First-principles data

ScGaAl$_2$O$_6$ in C2/c, #15 was studied in DFT (r2SCAN), where its energy above hull equals 64 meV/atom, its cohesive energy equals 6.19 eV/atom and its density equals 4.14 g/cm³.
Within r²SCAN+rVV10, C6H20BGaO in P-1 is found to have an elastic constant (C24) of 0.0 GPa, an elastic constant (C25) of 0.7 GPa, an elastic constant (C26) of 1.3 GPa, an elastic constant (C34) of -0.2 GPa, an elastic constant (C35) of 0.8 GPa and an elastic constant (C36) of -0.5 GPa.
RbPt$_2$S$_3$ in P$\bar{3}$m1, #164 was studied in r²SCAN+rVV10, where its electron mass (in the ab plane) equals 0.51 m_e and its electron mass (along c) equals 25 m_e.
Ag$_6$PdF$_8$ in P$\bar{3}$1m, #162 was studied in DFT (r2SCAN), where its Neel temperature equals 8.6 K, its mean field temperature equals 11 K, its Curie Weiss temperature equals -6.5 K and its magnon bandwidth equals 3.0 meV.
Cu$_2$Sn$_2$Cl$_7$ in C2/m, #12 was studied in hybrid DFT (HSE06), where its theoretical band gap equals 1.05 eV.
ErPtAs in P63/mmc was studied in DFT (r2SCAN), where its resistivity times mean free path along worst axis equals 45.8 ×10⁻¹⁶ Ω m².
MgPd$_5$Cu$_4$ in P4/mmm, #123 was studied in DFT (r2SCAN), where its plasma frequency equals 5.49 eV, its rms Fermi velocity equals 7.98 ×10⁵ m/s, its resistivity times mean free path equals 13.3 ×10⁻¹⁶ Ω m², its lowest plasma frequency equals 4.96 eV, its highest plasma frequency equals 5.74 eV and its resistivity times mean free path along best axis equals 12.2 ×10⁻¹⁶ Ω m².
Within DFT (r2SCAN), Au$_3$InGaSb in P2$_1$/m, #11 is found to have an absorption of a small sphere in water (400 to 700 nm) of 10 μm²/μm³ and an absorption of a small sphere in water (700 to 1350 nm) of 2.1 μm²/μm³.